DFT-r2SCAN predicts that an O atom (bonded to 1 In, 1 Ga and 1 Zn; 2.57 Å from the defect) at an O vacancy holding two H (charge 0; as two H on metals; the missing O was bonded to 3 In and 1 Ga; nearest metals Ga at 1.9 Å, In at 2.3 Å, In at 2.4 Å, In at 2.8 Å and In at 3.6 Å) in a-InGaZnO4 (low density, 5.53 g/cc) (remark: such values missed their lab check; a learned potential made the glass; includes a lasting rearrangement of the glass) has a ¹⁷O QCC (C_Q) of 4.88 MHz and an electric field gradient asymmetry parameter of 0.26.
DFT-r2SCAN predicts that an O atom (bonded to 1 In, 2 Ga and 1 Zn at 1.91 to 2.31 Å) in In-Ga-Zn oxide (amorphous, 4:2:3 metal atomic ratio) (quenched sample no. 3, free of defects) (remark: such values missed their lab check; a learned potential made the glass; the sign means little, as η is near 1) has a ¹⁷O QCC (C_Q) of 2.10 MHz and an electric field gradient asymmetry parameter of 0.91.